First-principles data

Si, defect pair of a germanium substitutional and chromium in an interstitial position, charge +1, spin 5/2, about C2v symmetry, nucleus: Si with 4 Si at 2.33 to 2.35 Å, 4.8 Å from the atom with the most spin, mean of 2 alike | HSE06 (remark: the isotropic part lacks core polarization) | ²⁹Si HFC Axx (principal value of smallest magnitude): -3.06 MHz | median-magnitude eigenvalue of A(²⁹Si): -3.06 MHz | largest-magnitude principal component of A(²⁹Si): -3.61 MHz
4H-SiC in P63mc, interstitial W, 4H polytype, charge +3, spin 1/2, about Cs symmetry, nucleus: Si with 4 C at 1.77 to 2.04 Å and 1 W at 2.33 Å, 2.33 Å from the atom with the most spin, mean of 2 alike | HSE06 (remark: the isotropic part lacks core polarization) | ²⁹Si HFC Axx (principal value of smallest magnitude): 14.4 MHz | median-magnitude eigenvalue of A(²⁹Si): 19.3 MHz | largest-magnitude principal component of A(²⁹Si): 20.0 MHz